We ran HSE06 on the (Hf(Zr)–F(O)) defect complex in monoclinic ZrO₂ (charge 0, spin 1/2, on the O site with 3 Zr at a mean 2.09 Å, about C1 symmetry, nucleus: Zr with 7 O at 2.04 to 2.28 Å, 3.37 Å from the atom with the most spin) (remark: not checked against measurements) and found that its quadrupole coupling eQVzz/h of ⁹¹Zr is -21.2 MHz and its field-gradient asymmetry η is 0.31.
When the (V(O)–Zr(Hf)) defect complex in o-HfO₂ (Pca2₁) (charge +1, spin 1/2, on the O site with 3 Hf at a mean 2.10 Å, about C1 symmetry, nucleus: Zr with 6 O at 2.11 to 2.21 Å, part of the defect and with the most spin) is calculated with HSE06 (remark: the electron may be partly the host's own), the quadrupole coupling eQVzz/h of ⁹¹Zr is -57.1 MHz, the field-gradient asymmetry η is 0.44, the net spin on the atom (in its Voronoi cell) is 0.281 electrons, the net s spin on the atom (in its PAW sphere) is 0.028 electrons, the net p spin on the atom (in its PAW sphere) is 0.009 electrons and the net d spin on the atom (in its PAW sphere) is 0.081 electrons.
When the point defect Y(Zr) in ZrSiO₄ (I4₁/amd) (charge +1, spin 1, about C1 symmetry, nucleus: Zr with 8 O at 2.06 to 2.31 Å, 7.08 Å from the atom with the most spin) is calculated with PBEsol on HSE06 geometries, the quadrupole coupling eQVzz/h of ⁹¹Zr is -23.9 MHz and the net spin on the atom (in its Voronoi cell) is -0.010 electrons.
We ran r²SCAN on HSE06 geometries on the (Y(Zr)–F(O)) defect complex in ordered Hf₀.₅Zr₀.₅O₂ (Pc) (polar orthorhombic phase, Hf and Zr in alternate (001) planes, charge -1, spin 1/2, on the O site with 1 Hf and 2 Zr at a mean 2.11 Å, about C1 symmetry, nucleus: Zr with 7 O at 2.07 to 2.22 Å, 3.33 Å from the atom with the most spin) (remark: not checked against measurements; this charge is never the stable one; the sign means little, as η is near 1) and found that its quadrupole coupling eQVzz/h of ⁹¹Zr is 12.0 MHz.